Simulation summary

[r2SCAN meta-GGA] La2ZnSnS5 (space group Cmc21), 119Sn Mössbauer spectrum: isomer shift against CaSnO3 or SnO2 (Sn) = 4.04 mm/s, quadrupole splitting (Sn) = 0.15 mm/s, field gradient Vzz (Sn) = -1.84 ×10²¹ V/m², field gradient's asymmetry (Sn) = 0.12
[r2SCAN meta-GGA] tetragonal Hf-Pd-Sn compound HfPd₅Sn (space group P4/mmm), 119Sn Mössbauer parameters: isomer shift against CaSnO3 or SnO2 (Sn) = 1.63 mm/s, quadrupole splitting (Sn) = 0.34 mm/s, field gradient Vzz (Sn) = -4.14 ×10²¹ V/m², field gradient's asymmetry (Sn) = 0.00
[r2SCAN meta-GGA] orthorhombic Rh-Pt-Sn compound RhPt₃Sn (space group Cmcm), 119Sn Mössbauer parameters: isomer shift against CaSnO3 or SnO2 (Sn) = 1.15 mm/s, quadrupole splitting (Sn) = 0.11 mm/s, field gradient Vzz (Sn) = -1.21 ×10²¹ V/m², field gradient's asymmetry (Sn) = 0.80
[r2SCAN meta-GGA] hexagonal yttrium tin sulfide Y₅Sn₃S (space group P6₃/mcm), 119Sn Mössbauer parameters: isomer shift against CaSnO3 or SnO2 (Sn) = 1.80 mm/s, quadrupole splitting (Sn) = -0.92 mm/s, field gradient Vzz (Sn) = 11.1 ×10²¹ V/m², field gradient's asymmetry (Sn) = 0.02
[r2SCAN meta-GGA] orthorhombic Ba-Al-Sn compound Ba₃Al₂Sn₂ (space group Immm), 119Sn Mössbauer parameters: isomer shift against CaSnO3 or SnO2 (Sn) = 1.87 mm/s, quadrupole splitting (Sn) = 0.57 mm/s, field gradient Vzz (Sn) = -6.14 ×10²¹ V/m², field gradient's asymmetry (Sn) = 0.87
[r2SCAN meta-GGA] Zr5ZnSn3 (space group P63/mcm), 119Sn Mössbauer spectrum: isomer shift against CaSnO3 or SnO2 (Sn) = 1.69 mm/s, quadrupole splitting (Sn) = 0.75 mm/s, field gradient Vzz (Sn) = -7.94 ×10²¹ V/m², field gradient's asymmetry (Sn) = 0.96
[r2SCAN meta-GGA] In4SnBi (space group Pmma), 119Sn Mössbauer spectrum: isomer shift against CaSnO3 or SnO2 (Sn) = 2.51 mm/s, quadrupole splitting (Sn) = 1.22 mm/s, field gradient Vzz (Sn) = -14.4 ×10²¹ V/m², field gradient's asymmetry (Sn) = 0.34
[r2SCAN meta-GGA] orthorhombic Mg-Ni-Sn compound Mg₈NiSn₂ (space group Immm), 119Sn Mössbauer parameters: isomer shift against CaSnO3 or SnO2 (Sn) = 1.98 mm/s, quadrupole splitting (Sn) = -0.11 mm/s
[r2SCAN+rVV10] trigonal cesium yttrium tin bromide CsYSnBr₆ (space group P312), 119Sn Mössbauer parameters: isomer shift against CaSnO3 or SnO2 (Sn) = 4.24 mm/s, quadrupole splitting (Sn) = -0.01 mm/s, field gradient Vzz (Sn) = 0.13 ×10²¹ V/m², field gradient's asymmetry (Sn) = 0.00
[r2SCAN meta-GGA] Ti6AuSn (space group Pm-3), 119Sn Mössbauer spectrum: isomer shift against CaSnO3 or SnO2 (Sn) = 1.55 mm/s, quadrupole splitting (Sn) = 0.03 mm/s, field gradient Vzz (Sn) = -0.32 ×10²¹ V/m², field gradient's asymmetry (Sn) = 0.55
[r2SCAN meta-GGA] trigonal lithium indium tin fluoride LiInSnF₆ (space group P-31c), 119Sn Mössbauer parameters: isomer shift against CaSnO3 or SnO2 (Sn) = 4.59 mm/s, quadrupole splitting (Sn) = 0.15 mm/s, field gradient Vzz (Sn) = -1.84 ×10²¹ V/m², field gradient's asymmetry (Sn) = 0.00
[r2SCAN meta-GGA] hexagonal Hf-Sn compound Hf₅Sn₃ (space group P6₃/mcm), 119Sn Mössbauer parameters: isomer shift against CaSnO3 or SnO2 (Sn) = 1.58 mm/s, quadrupole splitting (Sn) = -0.97 mm/s, field gradient Vzz (Sn) = 10.4 ×10²¹ V/m², field gradient's asymmetry (Sn) = 0.92
[r2SCAN meta-GGA] monoclinic La-Zn-Sn compound La₃Zn₄Sn₂ (space group C2/m), 119Sn Mössbauer parameters: isomer shift against CaSnO3 or SnO2 (Sn) = 1.77 mm/s, quadrupole splitting (Sn) = 0.71 mm/s, field gradient Vzz (Sn) = -8.44 ×10²¹ V/m², field gradient's asymmetry (Sn) = 0.23
[r2SCAN meta-GGA] rhombohedral Sc-Ru-Pd-Sn compound Sc₄Ru₂PdSn (space group R-3m), 119Sn Mössbauer parameters: isomer shift against CaSnO3 or SnO2 (Sn) = 1.74 mm/s, quadrupole splitting (Sn) = -0.01 mm/s, field gradient Vzz (Sn) = 0.121 ×10²¹ V/m², field gradient's asymmetry (Sn) = 0.00
[r2SCAN+rVV10] monoclinic La₆SnSb₂Te₃ (space group C2/m), 119Sn Mössbauer parameters: isomer shift against CaSnO3 or SnO2 (Sn) = 1.97 mm/s, quadrupole splitting (Sn) = -0.12 mm/s, field gradient Vzz (Sn) = 1.31 ×10²¹ V/m², field gradient's asymmetry (Sn) = 0.69
[r2SCAN+rVV10] rhombohedral potassium lanthanum tin sulfide K₃La₃SnS₈ (space group R-3m), 119Sn Mössbauer parameters: isomer shift against CaSnO3 or SnO2 (Sn) = 1.09 mm/s, quadrupole splitting (Sn) = 0.07 mm/s, field gradient Vzz (Sn) = -0.87 ×10²¹ V/m², field gradient's asymmetry (Sn) = 0.00